First-principles data

| compound | space group | method | result |
|---|---|---|---|
| GaB2As2Sb | P3m1 | PBEsol | lowest optical phonon at the zone centre (negative if imaginary) 64.75 cm⁻¹; mean lattice thermal conductivity at 300 K 46.08 W/(m K); lattice thermal conductivity across the c axis at 300 K 53.45 W/(m K); lattice thermal conductivity along the c axis at 300 K 31.35 W/(m K); mean lattice thermal conductivity at 300 K with a single isotope of each element 48.06 W/(m K) |
| zinc gallium tin arsenide (ZnGa2SnAs4) | I-42m | r²SCAN | lowest optical phonon at the zone centre (negative if imaginary) 73.44 cm⁻¹ |